compound, symmetry, system, theory, result
SrMgC2O6, R-3, -, SevenNet-l3i5 (machine-learned potential), lowest optical phonon at the zone centre (negative if imaginary) 95.80 cm⁻¹
Y2InCu3O6, C2/m, at 8 GPa, DFT-PBEsol, lowest optical phonon at the zone centre (negative if imaginary) -65.08 cm⁻¹; mean electronic relative permittivity 5.321; long-wavelength refractive index (mean over directions) 2.307
Se1 Te2, R3m, -2.4% biaxial strain in the (0001) plane, rev-vdW-DF2, lowest optical phonon at the zone centre (negative if imaginary) 94.73 cm⁻¹; mean lattice thermal conductivity at 300 K 3.681 W/(m K); lattice thermal conductivity across the c axis at 300 K 4.968 W/(m K); lattice thermal conductivity along the c axis at 300 K 1.108 W/(m K); mean lattice thermal conductivity at 300 K with a single isotope of each element 3.730 W/(m K)
C4 Sn3 Ti1, P3m1, -, DFT-PBEsol, lowest optical phonon at the zone centre (negative if imaginary) 70.67 cm⁻¹; mean electronic relative permittivity 11.10; lattice thermal conductivity across the c axis at 300 K 93.18 W/(m K); long-wavelength refractive index (mean over directions) 3.331